First-principles data

When the tetragonal zirconium sulfide Zr3S(111) surface (P42/n) is calculated with r²SCAN+rVV10, the γ_surf is 1.78 J/m2.
When the trigonal KTiIO6(0001) surface (P312) is calculated with r2SCAN meta-GGA, the ionization potential (IP) is 5.61 eV.